DFT results

r²SCAN predicts that HfTi2SnC (P4/mmm) has a second-order elastic constant C11 of 267 GPa, a second-order elastic constant C12 of 108 GPa, a second-order elastic constant C13 of 74.9 GPa, a second-order elastic constant C33 of 305 GPa, a second-order elastic constant C44 of 45.1 GPa and a second-order elastic constant C66 of 99.0 GPa.